Computed values

ZnGeAsP (I2$_{1}$2$_{1}$2$_{1}$, no. 24); SevenNet-l3i5 (machine-learned potential); mixing enthalpy with respect to I-42d ZnGeP$_{2}$ and I-42d ZnGeAs$_{2}$: -2.655 meV/atom